DFT results

Compound  Symmetry  System  measured  Functional  Remark  Result
BaSrHfNbO6  F-43m  -  -  DFT-PBEsol  -  N(E) within ~0.2 eV of EF 0.208 states/eV per atom
Si  -  -  shear modulus = 66.2 GPa, Young's modulus = 163 GPa, C11 = 166 GPa (single crystal, 300 K), C12 = 63.94 GPa (diamond, single crystal), C44 = 79.6 GPa (cubic, single crystal, 298 K), Poisson's ratio = 0.28 (cubic)  GFN1-xTB (tight binding)  -  Voigt–Reuss–Hill shear modulus 47.01 GPa; Hill Young's modulus EH 118.9 GPa; elastic stiffness constant C11 129.3 GPa; elastic stiffness constant C12 61.37 GPa; elastic stiffness constant C44 58.43 GPa; Poisson's ratio νH in the Hill approximation 0.264
cubic perovskite CsHgF₃  -  (001) in-plane biaxial strain of +2.4%  -  GW (G0W0 from LDA)  -  computed lowest direct band-gap energy E_dir 4.763 eV
MgScTe₂I  I4̄m2, #119  -  -  DFT-PBEsol  doubtful  orientationally averaged electronic relative permittivity εr,∞ 6.974; isotropically averaged refractive index n(λ → ∞) 2.641